compound, space group, method, remark, result
CdTa3B8, P6/mmm, DFT-r2SCAN, -, average nearest-neighbor distance ⟨d_NN⟩ 2.037 Å; lattice parameter along the a axis 3.069 Å
O6 Pb1 Ti1 Zn2, No. 146, DFT-HSE06, without LO-TO splitting, highest Γ-point phonon frequency 708 cm⁻¹